Calculated properties

B19 TiPd in Pmma, (100) surface by r2SCAN → surface energy 1.76 J/m²
Al₃BN₄ in No. 8 by a learned potential, harmonic, on a structure that the potential relaxed and DFT didn't → lowest optical phonon at Γ (negative if imaginary) by a learned potential 152 cm⁻¹, highest phonon at Γ without the LO shift by a learned potential 862 cm⁻¹, lowest phonon among the waves that double the cell (negative if imaginary) by a learned potential -90 cm⁻¹, most imaginary phonon (negative, or 0 if there is none) by a learned potential -90 cm⁻¹, top of the phonon spectrum by a learned potential 1074 cm⁻¹